First-principles data

With ωB97X-D3(BJ), we obtain for gaseous Sn(SMe)4⁺ (doublet, cation of: tetrakis(methanethiolato)tin) a shortest Sn-S distance (center to ligand) of 2.327 Å, a longest Sn-S distance (center to ligand) of 2.433 Å, a smallest S-Sn-S angle of 73 degrees and a largest S-Sn-S angle of 120 degrees.
Calculations on gaseous Sn(SMe)4⁻ (doublet, anion of: tetrakis(methanethiolato)tin) with ωB97X-D3(BJ) yield a shortest Sn-S distance (center to ligand) of 2.451 Å, a longest Sn-S distance (center to ligand) of 2.566 Å, a smallest S-Sn-S angle of 92 degrees and a largest S-Sn-S angle of 162 degrees.